Simulation summary

When an O atom (bonded to 1 In, 2 Ga and 1 Zn; 3.50 Å from the defect) at an O vacancy holding one H (charge +1; as H on metal; the missing O was bonded to 2 In and 1 Zn; nearest metals In at 2.0 Å, In at 2.1 Å, Zn at 2.2 Å, Zn at 3.1 Å and Ga at 3.2 Å) in low-density a-InGaZnO4 (ρ = 5.24 g/cm³) is calculated with DFT-r2SCAN (remark: such values missed their lab check; a learned potential made the glass), the ¹⁷O quadrupole coupling constant (C_Q) is 4.64 MHz and the quadrupole asymmetry parameter η is 0.29.